Computed values

orthorhombic InAsSe$_{3}$ (Cmc2$_{1}$), valence-band holes by HSE06+SOC -> Seebeck coefficient at 600 K (doping 1e+18 per cm³) 631 μV/K, Seebeck coefficient at 600 K (doping 1e+19 per cm³) 436 μV/K, Seebeck coefficient at 600 K (doping 1e+20 per cm³) 256 μV/K, Seebeck coefficient at 600 K (doping 1e+21 per cm³) 99 μV/K
triclinic La$_{2}$W$_{2}$O$_{9}$, calculated at 300 K by r2SCAN -> frequency below which heat is carried in 100 nm grains (50%) 57 cm-1, frequency below which heat is carried in 100 nm grains (90%) 336 cm-1